Calculated properties

Formula, Space group, Theory, Result
Bi1 In2 Sb1, P-4m2, r2SCAN+rVV10, minimum In–Sb interatomic distance 2.84 Å; minimum In–Bi interatomic distance 2.89 Å
Cu5 In1 Sr12, Immm, DFT (r2SCAN), closest Cu–Cu contact distance 2.43 Å; minimum Sr–Cu interatomic distance 3.14 Å; minimum Sr–In interatomic distance 3.77 Å
Ga12 Mg3 Zn1, P4/mmm, DFT (r2SCAN), closest Ga–Ga contact distance 2.86 Å; minimum Zn–Ga interatomic distance 2.86 Å; minimum Mg–Ga interatomic distance 2.92 Å
Ca1 Co3 O12 Si4, P1, r2SCAN+U, minimum Si–O interatomic distance 1.59 Å; minimum Co–O interatomic distance 2.01 Å; minimum Ca–O interatomic distance 2.28 Å